First-principles data

α-cristobalite SiO2(101) with 4.9 single silanols per nm², etch step (*O)SiF3 + MeOH(g) → *OH + SiF3(OCH3)(g) (MeOH breaking the last Si-O back bond; once the site has reacted with 2 HF), 1.63 nm² cell
functional: RPBE//r²SCAN+rVV10
remark: not checked against measurements
pre-reaction adsorption energy (negative = favorable): -0.31 eV
ΔE (separated reactants → separated products): -0.09 eV
E(separated products) − E(separated reactants) at the best site found: -0.16 eV
energy change on forming the adsorbed products from the separated reactants: 0.03 eV
desorption energy of the gas-phase product: -0.12 eV

amorphous InGaZnO4 cooled from the melt at 3 K/ps, Zn atom (with a share of the trapped electrons; neighbours O at 2.07, 2.12 and 2.16 Å; nearest metal Ga at 2.61 Å; 1.68 Å from the defect) at an O vacancy holding one H (charge -1; as H on metal; the missing O was bonded to 2 Ga and 1 Zn; nearest metals Ga at 1.6 Å, Zn at 1.7 Å, Ga at 2.1 Å, Ga at 3.1 Å and Zn at 3.5 Å)
functional: r²SCAN ΔSCF
remark: not checked against measurements; a learned potential made the glass; it may ionize in a larger cell; metals trap two of the electrons, and in HSE06 such forms are almost never as stable as charge +1; without the cell's charged background, about 0.2 eV higher per unit of positive charge
ΔE_B(Zn 2p) with respect to the pristine-film Zn average: 0.09 eV

monoclinic HfO2 in P2_1/c, Rh substituting for Hf, net spin 1 μB at charge 0 and 0 μB at charge -1
functional: HISS
remark: the host also self-traps holes; from an extrapolated curve; such barriers missed their lab check, and real ones can be far lower
classical hole capture barrier at charge -1 from the configuration coordinate diagram: 0.53 eV

surface-hydroxylated m-ZrO2(-111) (4.5 OH_br/nm²), F atom (in C2F3O2; bonded to C; one of 2 alike) of reacted CF3COOH (split into C2F3O2 (on Zr) and H (on O)), coverage 0.75 per nm²
functional: HSE06 ΔSCF on r²SCAN+rVV10 geometries
remark: not checked against measurements; other products may be lower
ΔBE(F 1s) vs. F bonded to C in CF3COOH(g): -1.05 eV

reaction BC* → B* + C* on Al-terminated θ-CuAl2(001)
functional: RPBE//rev-vdW-DF2
remark: the saddle has no imaginary mode on a rigid slab; the barrier may be too low, as DFT didn't follow the whole path
E_a from the adsorbed reactant: 1.85 eV

Pd in Fm-3m, N at a vacancy trap site, N next to 5 Pd
functional: r2SCAN
remark: run without spin, though r2SCAN would give the crystal moments
N Bader charge: -0.66 e
V_Bader(N): 8.2 Å^3

Ru (0001), bare, reaction SiMe3(OMe) → SiMe3* + OMe* (SiMe3(OMe) = methoxytrimethylsilane), 1.01 nm² cell, gas at 10 Pa
functional: transition-state theory on r²SCAN+rVV10
remark: this method missed its lab check on sticking probabilities; crowded by its periodic images; from a constrained structure, not a true saddle; the product can fall back, so it assumes a further step that takes 1 s; with estimated vibrations
log10(r_net / s⁻¹) per site at 150 °C, competing reactions neglected: 2.2
log10(r_net / s⁻¹) per site at 250 °C, competing reactions neglected: -0.8
log10(r_net / s⁻¹) per site at 350 °C, competing reactions neglected: -3.0
log10(r_net / s⁻¹) per site at 450 °C, competing reactions neglected: -4.6

bare (110)-oriented tungsten surface, C atom (bonded to H and 2 N, and to 2 W of the surface) of intact adsorbed 1,2,4-triazole, coverage 0.88 per nm²
functional: r²SCAN on r²SCAN+rVV10 geometries
C Bader charge (ground state): 0.22 e
final-state partial charge on C from Bader analysis, including the charge of the core hole: -0.55 e
adsorbate Bader electron gain in the core-hole state (overstates charge transfer): 0.75

an isolated pair of neutral Ti and Hg atoms, lowest electronic state found, relative to the separate atoms
functional: scalar-relativistic LDA
remark: not checked against measurements
interaction energy at a separation of 1.3 Å: 46.43 eV
interaction energy at a separation of 1.4 Å: 31.10 eV
interaction energy at a separation of 1.5 Å: 20.81 eV
interaction energy at a separation of 1.6 Å: 13.70 eV
interaction energy at a separation of 1.8 Å: 5.584 eV
interaction energy at a separation of 2 Å: 1.819 eV

aqueous oxidation of the Si-Si bond of Si(OH)3-SiH2BH3⁻ (a cluster model of boron-doped silicon) by peracetic acid, 3 further explicit waters, etchant at 1 mol/L, one-step oxidation
functional: PBE0-D3(BJ)/SMD//B3LYP-D4
remark: this method missed its lab check; the change with temperature is unreliable
log10 of the pseudo-first-order Eyring rate constant per bond in s⁻¹ at 80 °C and 1 mol/L etchant: -0.6

two-atom system of uncharged P and Hg in free space, lowest electronic state found, spin-unrestricted
functional: scalar-relativistic LDA
remark: unlike r2SCAN's
net number of unpaired electrons at 2.2 Å: 1

Si interstitial inside the layer of free-standing monolayer 2H-MoTe2
functional: dielectric-dependent range-separated hybrid r²SCAN
remark: a charge is only barely stable
charge state with the lowest formation energy at midgap E_F: 0.00 e
maximum stable defect charge q_max: 1 e
lowest thermodynamically stable charge state: -1 e

cluster of 3 Ru atoms on the clean Ti termination of TiN(111), lowest form found, unreacted with the surface
functional: PBEsol
remark: the same calculation in r2SCAN+rVV10 missed its lab check; includes a change of the slab's own moment; the slab's magnetism may be an artefact
E_f/atom, referenced to the bulk metal: 0.37 eV
binding energy per atom relative to free atoms (positive = bound): 7.40 eV

diamond cubic Si in Fd-3m, complex of C in an interstitial position and O in an interstitial position, in its lowest form at each charge
functional: r2SCAN
charge-state transition level (0/+) referenced to the VBM: 0.16 eV
pressure coefficient of ε(+1/0) − E_V: -8 meV/GPa
rate of change with pressure of E_C − E_T for the (+1/0) level: -9 meV/GPa

amorphous Si3N4 film surface with NH2 and NH site densities of 4.3 and 4.3 nm⁻², respectively, reaction [C2H3O2]* + Ru(C6H6)(chd) → [C2H3O2]Ru(C6H6)* + chd (Ru(C6H6)(chd) = (benzene)(1,3-cyclohexadiene)ruthenium) at a full inhibitor layer of acetic acid (bound by AcOH + NH2* → C2H3O2* + NH3; 4.3 per nm²), less one molecule per cell,, 1.16 nm² cell, gas at 10 Pa
functional: transition-state theory on r²SCAN+rVV10
remark: not checked against measurements; from a constrained structure, not a true saddle; its edge-sharing tetrahedra may be unusually reactive; one patch of a glass that a learned potential made; the slab has a lower form; the true top may be higher; with estimated vibrations
log10(r_net / s⁻¹) per site at 150 °C, competing reactions neglected: -26.7
log10(r_net / s⁻¹) per site at 250 °C, competing reactions neglected: -21.7
log10(r_net / s⁻¹) per site at 350 °C, competing reactions neglected: -18.3

structural model 2 of GeO2 on (001)-oriented Ge, Ge atom (bonded to 3 O at 1.72 to 1.95 Å and 1 Ge at 2.44 Å; 0.0 Å from the defect's centre; 0.2 Å into the amorphous GeO2 from the interface) at a Ge dangling bond (backed by two O and one Ge) (charge +1; 0.2 Å into the amorphous GeO2 from the interface) in a stack
functional: r²SCAN ΔSCF on HSE06 geometries
remark: atoms' shifts narrowly missed their lab check; one small model of the interface
Ge 2p core-level shift relative to the same atom in the defect-free structure: 0.98 eV

sapphire (Al2O3), O interstitial, in its lowest form at each charge
functional: HSE06
remark: not checked against measurements
relaxation volume in charge state +1 with the Fermi level at the valence band maximum: 10.0 Å^3
relaxation volume for q = +1, E_F at the CBM: 18.2 Å^3

(CH3)3CNH(ads) → (CH3)3CN(ads) + H(ads) on tetragonal MoSi2(110) (Mo/Si termination)
functional: rev-vdW-DF2
remark: not checked against measurements
reaction energy relative to isolated adsorbed species, without coadsorbate interactions: -0.64 eV

rhombohedral Sb2Te3, W in an interstitial position
functional: r²SCAN+rVV10
Bader charge of the W atom in charge state +2: 0.76 e

polar orthorhombic (Pca21) HfO2 with Ba on 3.12% of the cation sites and compensating vacancies on 1.56% of the O sites, (001) film at +1% biaxial strain, one quasi-random Hf31BaO63 cell, uniform polarization reversal through the tetragonal structure
functional: LDA
remark: not checked against measurements; the tetragonal structure is no minimum here, so the path may pass by others
barrier height for polarization switching: 77.8 meV per formula unit
ΔE(reversed − initial), same dopant site occupancy: 44.8 meV per formula unit
half of the polarisation reversal 2P_s along the c-axis: 48.7 μC cm⁻²

O-covered Ir(111) (0.25 ML, fcc sites, 2×2), surface O atom (bonded to H and 2 Ir; donating an H bond to O; 0.4 Å above the adsorbate-free surface's top heavy atom) beside reacted CF3COOH (split into C2F3O2 (on Ir) and H (on O)), coverage 0.98 per nm²
functional: r²SCAN ΔSCF on r²SCAN+rVV10 geometries
remark: its lab check passed, but had no case like this; other products may be lower
O 1s BE (vs. E_F, one-point calibration to experiment): 530.57 eV

Cu in Fm-3m, free-standing wire, 1.35 nm across and running along [100],, 45 atoms per repeat
functional: PBEsol on rescaled r²SCAN geometries
N(E_F): 0.290 states/(eV atom)

4H-SiC in P63mc, Ti on C's site, 4H polytype, hexagonal (h) C site, charge +2, Ti relaxed off the site, like an interstitial beside a vacancy, no free-carrier scattering, 1e20 defects/cm³, 300 K, relaxation-time approximation
functional: r²SCAN + T-matrix and Boltzmann transport
remark: this method missed its lab check on dopants that give free carriers; the defect's scattering is probably a little low
50% accumulation frequency of the lattice thermal conductivity: 2.4 THz
phonon mean free path at 50% cumulative thermal conductivity: 2200 nm

gas-phase ion-pair process e⁻ + TeCl(NH2) → TeCl⁺ + NH2⁻ + e⁻
functional: ωB97M-V//ωB97X-D3(BJ)
remark: not checked against measurements
minimum energy thermochemically required for the reaction at 0 K: 10.55 eV

initially clean Mo(100) after adsorption of 15.2 Cl atoms per nm², reaction 1/2 Cl2(g) → Cl(surface), 0.79 nm² cell
functional: rev-vdW-DF2//r²SCAN+rVV10
remark: r2SCAN+rVV10 missed its lab check; a rebuilt layer, which a real surface needn't reach; r2SCAN+rVV10's magnetism here may be an artefact
integral reaction energy at this coverage, averaged from zero coverage: -2.16 eV
average ΔE of reaction over the coverage range from 10.1 per nm² to the present coverage: -0.82 eV

amorphous In-Zn oxide (In:Zn = 1:5), In atom (bonded to 4 O and 1 H; to 5 O without the defect; 2.10 Å from the defect) at an O vacancy holding one H (charge +1; as H on metal; the missing O was bonded to 3 In; nearest metals In at 2.1 Å, In at 2.2 Å, In at 2.9 Å, In at 3.5 Å and Zn at 3.6 Å)
functional: r2SCAN
remark: not checked against measurements; a learned potential made the glass; without the cell's charged background, about 0.2 eV higher per unit of positive charge; with the core hole its sign may differ
initial-state In 1s binding energy relative to the average for indium in the defect-free film: 0.73 eV
In 1s binding energy shift in the initial-state approximation, relative to the same atom without the defect: 0.56 eV

monoclinic HfO2 (P21/c) alloyed with Y and Nb at 6.25% and 6.25% of the metal sites, respectively, clamped to the polar phase's (001) plane at 0% biaxial strain, in its own lowest orientation, one quasi-random Hf28Y2Nb2O64 cell
functional: r2SCAN
remark: not checked against measurements
average clamped static dielectric constant: 18.8
zero-frequency out-of-plane permittivity, strain-clamped, with the long axis along the film normal and an in-plane twofold axis: 15.6
orientationally averaged ε_∞: 4.65
smallest principal component of the clamped static dielectric tensor: 15.2
median principal value of the static relative permittivity tensor, constant strain: 20.4
maximum principal value of the clamped static dielectric tensor (constant strain): 20.7

amorphous TiO2 film surface with an areal OH density of 4.1/nm², reaction [C4H11O3P]* + Ru(tmm)(CO)3 → [C4H11O3P]Ru(tmm)(CO)2* + CO (Ru(tmm)(CO)3 = tricarbonyl(trimethylenemethane)ruthenium) at a full inhibitor layer of butylphosphonic acid (bound by BuPO3H2 + OH* → PC4H10O3* + H2O; 3.4 per nm²), 1.46 nm² cell, gas at 10 Pa
functional: transition-state theory on r²SCAN+rVV10
remark: not checked against measurements; an unconfirmed saddle; one patch of a glass that a learned potential made; with estimated vibrations
Arrhenius E_a of the reaction from the adsorbed state at 250 °C: 1.74 eV
log10 of the attempt frequency for reaction from the adsorbed state in s⁻¹ at 250 °C: 12.7
decadic logarithm of the rate coefficient in s⁻¹ for reaction out of the adsorbed state at 250 °C: -4.1
log10 of the reverse rate constant in s⁻¹ at 250 °C: 9.7
log10 γ (γ = reaction probability per collision) at 250 °C: -15.7